r²SCAN gives UGeTe (I4/mmm) a mean Bader basin volume (U) of 21.5 Å³, a mean Bader basin volume (Ge) of 22.8 Å³ and a mean Bader basin volume (Te) of 32.4 Å³. r²SCAN predicts that Rh$_{3}$IrGa$_{4}$ (P4/mmm) has an elastic constant (C11) of 320 GPa, an elastic constant (C12) of 161 GPa, an elastic constant (C13) of 178 GPa, an elastic constant (C33) of 296 GPa, an elastic constant (C44) of 79.0 GPa and an elastic constant (C66) of 42.7 GPa. r²SCAN+rVV10 predicts that ordered In$_{2}$Se$_{0.5}$S$_{2.5}$ (Pmmn) has a mean Bader charge (In) of 1.39 e, a mean Bader charge (Se) of -0.78 e and a mean Bader charge (S) of -0.95 e. r²SCAN predicts that MnRhIrPt (Pmmm) has an electrons per atom (filled shells, Pt 5d) of 8.9 and a band centre from the Fermi level (filled shells, Pt 5d) of -4.00 eV. r²SCAN+rVV10 gives NaCaAcCl$_{6}$ (P$\bar{3}$1c) a quadrupole coupling size (Ca) of 0.619 MHz, a highest NQR line (Ca) of 0.133 MHz, a field gradient Vzz (Ac) of 17.6 ×10²¹ V/m², a field gradient's asymmetry (Ac) of 0.00, a field gradient Vzz (Cl) of -3.81 ×10²¹ V/m² and a field gradient's asymmetry (Cl) of 0.32. r²SCAN predicts that LaIrPdP$_{2}$ (P4/nmm) has a reflectance (450 nm) of 35 %, a reflectance (550 nm) of 36 %, a reflectance (633 nm) of 41 % and a reflectance (650 nm) of 43 %. r²SCAN gives Y$_{2}$Zr$_{2}$N$_{3}$ (C2/m) an elastic constant (C44) of 118 GPa, an elastic constant (C55) of 102 GPa, an elastic constant (C66) of 105 GPa, an elastic constant (C15) of 42.0 GPa, an elastic constant (C25) of -1.8 GPa and an elastic constant (C35) of 8.1 GPa. r²SCAN gives Ac3Mn2N6Pu (No. 12) a nearest neighbours (Mn–N) of 1.77 Å, a nearest neighbours (Pu–N) of 2.25 Å and a nearest neighbours (Ac–N) of 2.66 Å. r²SCAN+rVV10 gives CeI7Tl3 (No. 8) an energy above hull of 74 meV/atom, a cohesive energy of 2.91 eV/atom, a density of 6.09 g/cm³ and a formation energy with spin-orbit coupling of -0.904 eV/atom. r²SCAN+rVV10 gives Ca$_{3}$Bi$_{2}$Sb (P6$_{3}$/mcm) a nearest neighbours (Ca–Sb) of 3.21 Å and a nearest neighbours (Ca–Bi) of 3.27 Å. r²SCAN gives InSn (P2$_{1}$/m) an elastic constant (C11) of 122 GPa, an elastic constant (C12) of 9.7 GPa, an elastic constant (C13) of 7.6 GPa, an elastic constant (C22) of 82.9 GPa, an elastic constant (C23) of 54.8 GPa and an elastic constant (C33) of 75.6 GPa. r²SCAN+U predicts that Ra$_{4}$AcMn$_{3}$O$_{12}$ (R$\bar{3}$m) has a sizes of spin moments (with spin-orbit coupling, Mn) of 2.49 μB and a net spin moment (with spin-orbit coupling) of 8.02 μB per formula unit. r²SCAN gives MgV4GaC2 (P-6m2) a formation energy of -0.45 eV per atom. r²SCAN gives Y$_{4}$C$_{7}$ (P2$_{1}$/c) a bulk over shear modulus of 1.78, a longitudinal sound speed of 6.79 km/s, a transverse sound speed of 3.85 km/s, a mean sound speed of 4.28 km/s, a Debye temperature of 523 K and a minimum lattice thermal conductivity of 1.4 W/(m K). r²SCAN with spin–orbit coupling gives Ba$_{2}$P$_{2}$O$_{7}$ (Amm2) a r2SCAN gap with the coupling of 5.22 eV. r²SCAN+U gives Na$_{3}$Li$_{2}$PuO$_{6}$ (C2/m) a mean Bader basin volume (Na) of 7.8 Å³, a mean Bader basin volume (Li) of 3.2 Å³, a mean Bader basin volume (Pu) of 12.9 Å³ and a mean Bader basin volume (O) of 15.4 Å³.